formula, symmetry, case, theory, ionization potential [eV]
InGaSb2, P3m1, "(11-20) surface, 4.5 Å film", DFT-PBEsol, 5.07